Calculated properties

Crystal & Case & Method & Remark & Result \\
\hline
amorphous SiO2 with 4.1 OH per nm² & reaction O-H* + O-VOCl2* → (O)2VOCl* + HCl (later ligand exchange; following O-H* + VOCl3 → O-VOCl2* + HCl; the grafted V is bonded to one O of the surface), 1.45 nm² cell & transition-state theory on RPBE//r²SCAN+rVV10 & r2SCAN+rVV10 missed its lab check on barriers; one patch of a glass that a learned potential made & log10 of the rate constant of crossing the barrier in s⁻¹ (from the start of the path, 100 °C) 1.2; log10 of the rate constant of crossing the barrier in s⁻¹ (from the start of the path, 200 °C) 3.3; log10 of the rate constant of crossing the barrier in s⁻¹ (from the start of the path, 300 °C) 4.7; log10 of the rate constant of crossing the barrier in s⁻¹ (from the start of the path, 400 °C) 5.7 \\
otherwise hydrogen-terminated Ge(001) 2x1 surface & reaction SiH3* + H* → SiH2* + H2(g) (elimination from an adsorbed fragment; the group's H leaves with the other site's H) at neighbouring atoms of two dimers in one row (Ge-SiH3 and Ge-H), in-plane supercell area 2.56 nm² & transition-state theory on rev-vdW-DF2//r²SCAN+rVV10 & not checked against measurements & log10 of the rate constant of crossing the barrier in s⁻¹ (300 °C) -4.2; log10 of the rate constant of crossing the barrier in s⁻¹ (400 °C) -1.3; log10 of the rate constant of crossing the barrier in s⁻¹ (500 °C) 0.8 \\
bare TiN(100) surface & reaction SiH3* → SiH2* + H* (further dissociation; following SiH3(NiPr2) → SiH3* + NiPr2*; the grafted Si is bonded to no atom of the surface), in-plane supercell area 1.16 nm² & transition-state theory on rev-vdW-DF2//r²SCAN+rVV10 & not checked against measurements & log10 of the rate constant of crossing the barrier in s⁻¹ (100 °C) 1.2; log10 of the rate constant of crossing the barrier in s⁻¹ (200 °C) 3.6; log10 of the rate constant of crossing the barrier in s⁻¹ (300 °C) 5.1; log10 of the rate constant of crossing the barrier in s⁻¹ (400 °C) 6.2 \\
BaF2(111) facet & ligand transfer F* + BCl3 → Cl* + BFCl2, which hands Cl to a top Ba atom (originally bonded to 7 F), 1.48 nm² slab cell & transition-state theory on r²SCAN+rVV10 & this method missed its lab check on barriers; a lower path may exist; the products lie above the transition state; the saddle may be that of another motion & log10 of the rate constant of crossing the barrier in s⁻¹ (from the adsorbed state, 150 °C) 7.3; log10 of the rate constant of crossing the barrier in s⁻¹ (from the adsorbed state, 250 °C) 8.4; log10 of the rate constant of crossing the barrier in s⁻¹ (from the adsorbed state, 350 °C) 9.2 \\
OH- and H-capped Si0.5Ge0.5(100) (OH on the Si, H on the Ge of each dimer, on alternate sides of the row) & reaction O-H* + InMe3 → O-InMe2* + CH4 (first ligand exchange), in-plane supercell area 1.22 nm² & transition-state theory on HSE06-D3(BJ)//r²SCAN+rVV10 & r2SCAN+rVV10 missed its lab check on barriers; one random arrangement of the alloy & log10 of the rate constant of crossing the barrier in s⁻¹ (from the adsorbed state, 300 °C) 6.6; log10 of the rate constant of crossing the barrier in s⁻¹ (from the adsorbed state, 400 °C) 7.5 \\
β-phase Si3N4(0001) at coverages of 6.0 NH2 nm⁻² and 6.0 NH nm⁻² & reaction B-N-H* + AlCl3 → B-N-AlCl2* + HCl (next cycle's ligand exchange; following N-H* + BCl3 → N-BCl2* + HCl and then N-BCl2* + NH3 → N-BCl(NH2)* + HCl and then N-BCl(NH2)* + NH3 → N-B(NH2)2* + HCl; the grafted B is bonded to one NH of the surface), A_cell = 1.50 nm² & transition-state theory on RPBE//r²SCAN+rVV10 & r2SCAN+rVV10 missed its lab check on barriers; the products lie above the transition state & log10 of the rate constant of crossing the barrier in s⁻¹ (from the adsorbed state, 100 °C) 7.5; log10 of the rate constant of crossing the barrier in s⁻¹ (from the adsorbed state, 200 °C) 8.7; log10 of the rate constant of crossing the barrier in s⁻¹ (from the adsorbed state, 300 °C) 9.4; log10 of the rate constant of crossing the barrier in s⁻¹ (from the adsorbed state, 400 °C) 10.0 \\
otherwise clean GaP(110) & reaction H* + H* → H2(g) (recombinative desorption) at two top atoms that face each other across a trough (Ga-H and P-H), A_cell = 1.25 nm² & transition-state theory on r²SCAN+rVV10 & this method missed its lab check on barriers & log10 of the rate constant of crossing the barrier in s⁻¹ (400 °C) 7.9; log10 of the rate constant of crossing the barrier in s⁻¹ (550 °C) 8.9; log10 of the rate constant of crossing the barrier in s⁻¹ (700 °C) 9.5 \\
hydroxylated α-Al2O3(0001), with 15.3 bridging OH per nm² & reaction O-H* + Pt(MeCp)Me3 → O-Pt(MeCp)Me2* + CH4 (first ligand exchange), A_cell = 1.37 nm² & transition-state theory on r²SCAN+rVV10 & this method missed its lab check on barriers & log10 of the rate constant of crossing the barrier in s⁻¹ (from the adsorbed state, 100 °C) -15.5; log10 of the rate constant of crossing the barrier in s⁻¹ (from the adsorbed state, 200 °C) -9.7; log10 of the rate constant of crossing the barrier in s⁻¹ (from the adsorbed state, 300 °C) -5.9; log10 of the rate constant of crossing the barrier in s⁻¹ (from the adsorbed state, 400 °C) -3.2 \\
otherwise H-covered 2×1 surface of 3C-SiC(001) & reaction SiH2Cl* + H* → SiH2* + HCl(g) (elimination from an adsorbed fragment; the group's Cl leaves with the other site's H, and its Si atom bonds to that site) at the two atoms of one dimer (Si-SiH2Cl and Si-H), in-plane supercell area 1.52 nm² & transition-state theory on ωB97M-V//r²SCAN+rVV10 & not checked against measurements; a higher saddle may lie on the way; other bonds change too & log10 of the rate constant of crossing the barrier in s⁻¹ (1100 °C) 2.7; log10 of the rate constant of crossing the barrier in s⁻¹ (1350 °C) 4.4; log10 of the rate constant of crossing the barrier in s⁻¹ (1600 °C) 5.7 \\
hydroxylated monoclinic ZrO2(001), with 7.5 bridging OH per nm² & reaction O-H* + TaCl5 → O-TaCl4* + HCl (first ligand exchange), A_cell = 1.07 nm² & transition-state theory on rev-vdW-DF2//r²SCAN+rVV10 & r2SCAN+rVV10 missed its lab check on barriers; a higher saddle may lie on the way; a lower path may exist; the products lie above the transition state; the saddle may be that of another motion & log10 of the rate constant of crossing the barrier in s⁻¹ (from an intermediate, 100 °C) -3.1; log10 of the rate constant of crossing the barrier in s⁻¹ (from an intermediate, 200 °C) 0.5; log10 of the rate constant of crossing the barrier in s⁻¹ (from an intermediate, 300 °C) 2.9; log10 of the rate constant of crossing the barrier in s⁻¹ (from an intermediate, 400 °C) 4.5 \\
bare InP(110) & etch step HF(g) → F (on 1 In) + H (on 1 P) (HF splitting its H-F bond, starting over In and P), 1.47 nm² cell & transition-state theory on r²SCAN+rVV10 & not checked against measurements & log10 of the rate constant of crossing the barrier in s⁻¹ (from the adsorbed state, 25 °C) 9.9; log10 of the rate constant of crossing the barrier in s⁻¹ (from the adsorbed state, 250 °C) 10.9; log10 of the rate constant of crossing the barrier in s⁻¹ (from the adsorbed state, 600 °C) 11.4 \\
otherwise H-covered InN(0001) & reaction NH2* + H* → NH3(g) (recombinative desorption) at two neighbouring top atoms (In-NH2 and In-H), H on three top atoms in four, 1.30 nm² cell & transition-state theory on rev-vdW-DF2//r²SCAN+rVV10 & r2SCAN+rVV10 missed its lab check on barriers; the surface rearranged as it relaxed & log10 of the rate constant of crossing the barrier in s⁻¹ (400 °C) 5.6; log10 of the rate constant of crossing the barrier in s⁻¹ (550 °C) 7.1; log10 of the rate constant of crossing the barrier in s⁻¹ (700 °C) 8.2 \\
hydroxylated anatase TiO2(001), with 4.7 terminal OH per nm² & reaction O-H* + O-TiF3* → (O)2TiF2* + HF (later ligand exchange; following O-H* + TiF4 → O-TiF3* + HF; the grafted Ti is bonded to one O and one OH of the surface), 1.28 nm² cell & transition-state theory on ωB97M-V//r²SCAN+rVV10 & r2SCAN+rVV10 missed its lab check on barriers; the products lie above the transition state & log10 of the rate constant of crossing the barrier in s⁻¹ (100 °C) 4.5; log10 of the rate constant of crossing the barrier in s⁻¹ (200 °C) 6.3; log10 of the rate constant of crossing the barrier in s⁻¹ (300 °C) 7.5; log10 of the rate constant of crossing the barrier in s⁻¹ (400 °C) 8.3 \\
hydroxylated monoclinic HfO2(-111), with 2.3 terminal OH and 2.3 bridging OH per nm² & reaction O-H* + O-Mg(OH)* → (O)2Mg* + H2O (condensation; following O-H* + MgCp2 → O-Mg(C5H5)* + CpH and then O-Mg(C5H5)* + H2O → O-Mg(OH)* + CpH; the grafted Mg is bonded to two O and one OH of the surface), 1.31 nm² cell & transition-state theory on r²SCAN+rVV10 & not checked against measurements; the products lie above the transition state & log10 of the rate constant of crossing the barrier in s⁻¹ (100 °C) -4.8; log10 of the rate constant of crossing the barrier in s⁻¹ (200 °C) -0.9; log10 of the rate constant of crossing the barrier in s⁻¹ (300 °C) 1.7; log10 of the rate constant of crossing the barrier in s⁻¹ (400 °C) 3.4 \\
clean GaAs(111)A-2×2 & reaction PH2C(CH3)3(g) → PHC(CH3)3* + H* (dissociative adsorption; PHC(CH3)3 goes to the Ga atom and H to the As atom) at two bonded surface atoms (bare Ga and bare As), 1.66 nm² cell & transition-state theory on HSE06-D3(BJ)//r²SCAN+rVV10 & r2SCAN+rVV10 missed its lab check on barriers & log10 of the rate constant of crossing the barrier in s⁻¹ (from the adsorbed state, 400 °C) 2.9; log10 of the rate constant of crossing the barrier in s⁻¹ (from the adsorbed state, 550 °C) 4.8; log10 of the rate constant of crossing the barrier in s⁻¹ (from the adsorbed state, 700 °C) 6.0 \\
bare Co(0001) & reaction ZnEt* → Zn* + Et* (further dissociation; following ZnEt2 → ZnEt* + Et*; the grafted Zn is bonded to three Co of the surface), 0.84 nm² cell & transition-state theory on RPBE//r²SCAN+rVV10 & not checked against measurements & log10 of the rate constant of crossing the barrier in s⁻¹ (100 °C) -2.9; log10 of the rate constant of crossing the barrier in s⁻¹ (200 °C) 0.3; log10 of the rate constant of crossing the barrier in s⁻¹ (300 °C) 2.5; log10 of the rate constant of crossing the barrier in s⁻¹ (400 °C) 4.0 \\
otherwise H-covered diamond(111) & reaction PH2* → PH* + H* (decomposition of an adsorbed fragment; the group's H moves to a surface C atom that is two bonds from its site) at two neighbouring top atoms (C-PH2 and bare C), 0.88 nm² cell & transition-state theory on HSE06-D3(BJ)//r²SCAN+rVV10 with a CCSD(T) cluster correction & r2SCAN+rVV10 missed its lab check on barriers & log10 of the rate constant of crossing the barrier in s⁻¹ (700 °C) 10.9; log10 of the rate constant of crossing the barrier in s⁻¹ (900 °C) 11.2; log10 of the rate constant of crossing the barrier in s⁻¹ (1100 °C) 11.5 \\
Si(100)-(2×1), with one H on each dimer atom & reaction Si-H* + V(NMe2)4 → Si-V(NMe2)3* + HNMe2 (ligand exchange on a hydrogen-ended surface), 1.18 nm² cell & transition-state theory on HSE06-D3(BJ)//r²SCAN+rVV10 & not checked against measurements; a lower path may exist & log10 of the rate constant of crossing the barrier in s⁻¹ (from the adsorbed state, 100 °C) 2.2; log10 of the rate constant of crossing the barrier in s⁻¹ (from the adsorbed state, 200 °C) 4.4; log10 of the rate constant of crossing the barrier in s⁻¹ (from the adsorbed state, 300 °C) 5.8; log10 of the rate constant of crossing the barrier in s⁻¹ (from the adsorbed state, 400 °C) 6.8 \\
NiCl2(10-14) facet & ligand transfer Cl* + SiI(CH3)3 → I* + SiCl(CH3)3, which hands I to a top Ni atom (originally bonded to 5 Cl), 1.44 nm² slab cell & transition-state theory on r²SCAN+rVV10 & this method missed its lab check on barriers & log10 of the rate constant of crossing the barrier in s⁻¹ (from the adsorbed state, 150 °C) -0.3; log10 of the rate constant of crossing the barrier in s⁻¹ (from the adsorbed state, 250 °C) 2.1; log10 of the rate constant of crossing the barrier in s⁻¹ (from the adsorbed state, 350 °C) 3.8 \\